Computed values

a-In–Ga–Zn–O with cation ratio In:Ga:Zn = 1:3:6, 11 non-hydroxyl O atoms (those within 4 Å of the defect) at interstitial H (charge -1; as a hydroxyl; nearest metals Ga at 2.5 Å, Zn at 2.5 Å, In at 3.0 Å, In at 3.0 Å and Ga at 3.0 Å) by r²SCAN (remark: not checked against measurements; a learned potential made the glass; it may ionize in a larger cell; metals trap two of the electrons, and in HSE06 such forms are almost never as stable as charge +1; without the cell's charged background, about 0.2 eV higher per unit of positive charge) => initial-state contribution to the mean oxygen 1s binding-energy shift from the same atoms in the absence of the defect -0.09 eV
MFM capacitor at V = 0 (film: Pca21 ZrO2 (001), both electrodes: TiN (111) with Ti termination), 8 cation planes thick, rock-salt TiN strained to fit the film, abrupt single-domain model, polarization counted from cubic fluorite, with 1 O added for each outermost cation at its top interface, polarized toward the top interface by r2SCAN+rVV10 (remark: not checked against measurements; includes any change in the interface's reconstruction) => relative formation energy ΔE_f (stoichiometric interface as zero, O2 reservoir at 0 K, uncorrected) -5.56 eV per O added
gas-phase EtCp protonolysis (EtCp)Rh(CO)2 + HBr → RhBr(CO)2 + EtCpH, EtCpH: 1-ethylcyclopentadiene by ωB97X-D3(BJ) => distance between the newly bonded Rh and Br atoms in the first product 2.37 Å, Mayer bond order (MBO) of the newly formed Rh–Br bond in the first product 0.84, q_Rh (Hirshfeld, product 1) 0.24 e, length of the new hydrogen–carbon bond in the second reaction product 1.11 Å, Mayer bond index for the H-C bond formed in the second product 0.92
Si(100)-(2×1):F with one F per dimer atom, etch step (*Si)2(*SiF)Si• + SF4(g) → (*Si)2(*SiF)SiF + SF3(g) (the dangling bond taking F from SF4), periodic slab with a lateral area of 1.18 nm² by rev-vdW-DF2//r2SCAN+rVV10 (remark: r2SCAN+rVV10 missed its lab check on barriers; a structure isn't fully relaxed; semilocal DFT tends to lower or remove radicals' barriers) => effective activation energy E_a,eff (largest rise from any state to any subsequent state, desorption included) 0.35 eV
a-In–Ga–Zn–O with cation ratio In:Ga:Zn = 3:2:1, O atom (bonded to 2 In and 1 Ga; 3.02 Å from the defect) at an O vacancy holding one H (charge +1; as H on metal; the missing O was bonded to 2 In, 1 Ga and 1 Zn; nearest metals Ga at 1.9 Å, Zn at 2.1 Å, In at 2.3 Å, In at 2.7 Å and In at 3.2 Å) by r²SCAN (remark: such values missed their lab check; a learned potential made the glass) => NQCC C_Q for ¹⁷O 2.94 MHz, EFG asymmetry parameter η 0.67
a single In adatom at a close-packed step of Nb(110) by r2SCAN+rVV10 (remark: this method missed its lab check on metal adatoms; the slab's magnetism may be an artefact) => ΔE_ads at the bottom of the step, from the free atom (negative for exothermic adsorption) -3.909 eV
bare α-quartz SiO2(0001), closed by siloxane bridges, reaction Sn(NMe2)4 → Sn(NMe2)3* + NMe2* (dissociative adsorption), 1.44 nm² cell by HSE06-D3(BJ)//r2SCAN+rVV10 (remark: not checked against measurements; another bond may react more easily; may be largely strain) => reaction energy relative to the separated reactants 2.58 eV
Zn0.67Mg0.33O in the layered hexagonal phase constrained to stay flat, with S replacing 8.33% of the anions, zero stress, one Zn32Mg16O44S4 special quasirandom structure (SQS) by HSE06 on r2SCAN+rVV10 geometries (remark: this method missed its lab check) => calculated bandgap energy (counting any defect levels) 3.0 eV
amorphous In-Ga mixed oxide with a molar In-to-Ga ratio of 3:1, O atom (bonded to 2 In and 1 Ga; 3.01 Å from the defect) at interstitial H (charge +1; as a hydroxyl; nearest metals Ga at 2.4 Å, In at 2.6 Å, In at 2.7 Å, In at 3.4 Å and In at 3.6 Å) by r²SCAN (remark: such values missed their lab check; a learned potential made the glass) => NQCC C_Q for ¹⁷O 6.00 MHz, EFG asymmetry parameter η 0.58
FeSi-type RuSi (P213), interstitial Ag by HSE => shortest Ag–Si separation, defect charge 0 2.18 Å, shortest Ag–Si separation, defect charge -1 2.18 Å
SiH2I2 on Si-terminated MnP-type RhSi(011) (cell axes b < a < c) pre-covered with 8.8 Cl/nm², simulation cell of 1.58 nm² in the surface plane by optB88-vdW//rev-vdW-DF2 (remark: the same calculation in rev-vdW-DF2 missed its lab check on clean surfaces; an adsorbed state may be short-lived; it may split as it lands; it binds differently on the clean surface) => weakening of adsorption relative to the clean surface (positive if weaker) 0.30 eV
amorphous InGaZnO4 of low density (5.24 g/cm³), Zn atom (neighbours O at 1.94, 1.95, 2.08 and 2.08 Å; nearest metal Zn at 3.09 Å; 2.57 Å from the defect) at interstitial H (charge +1; as a hydroxyl; nearest metals Zn at 2.5 Å, Zn at 2.6 Å, Ga at 3.3 Å, Zn at 3.4 Å and In at 3.4 Å) by r2SCAN ΔSCF (remark: not checked against measurements; a learned potential made the glass; includes a lasting rearrangement of the glass; without the cell's charged background, about 0.2 eV higher per unit of positive charge) => Zn 2p binding energy relative to the average for zinc in the defect-free film 0.16 eV